{"formula": "gaseous AlH2(tBu)", "xc": "PBE0-D3(BJ)", "d_Al-H (central atom-ligand bond) [Å]": 1.592, "d_Al-C (central atom-ligand bond) [Å]": 1.975, "q(Al) of the central atom, IAO [e]": 0.81, "net Bader charge on the Al center [e]": 2.23}